Simulation summary

IrLaSe3 [No. 62] by r2SCAN -> occupation n_5d per La atom 1.8, occupation n_4f per La atom 0.2, lanthanum 4f band centre (filled states only, valence band top at zero) -2.07 eV, occupation n_5d per Ir atom 7.7, iridium 5d band centre (filled states only, valence band top at zero) -2.76 eV, occupation n_4p per Se atom 4.4